Calculated properties

compound  symmetry  method  DOS near EF (about ±0.2 eV) [states/eV per atom]  ⟨vF⟩ [10⁵ m/s]
WAs  I4_1md  SCAN  0.586  4.285